Computed values

* Sr₂MgMoO₆ (C2/m): PBE formation energy -2.64 eV per atom
* TlAgS (P4/nmm): HSE06 calculated least direct gap 1.43 eV, calculated band gap with spin-orbit coupling 1.04 eV
* KAuTe (R32): r2SCAN net magnetic moment 0.00 μB per atom
* NiRuP (F4̄3m): r2SCAN formation energy -0.59 eV per atom
* TiWBr₆ (P4₂/m): r²SCAN+U formation energy -1.00 eV per atom
* ordered Mg₀.₅Zn₀.₅BeSe₂ (I4̄): DD-RSH-CAM with spin-orbit coupling calculated band gap 4.02 eV
* Li₅AgS₃ (Imm2): r²SCANh net magnetic moment 0.00 μB per atom
* Be₅Al₃B₄ (P4̄3m): PBE net magnetic moment 0.00 μB per atom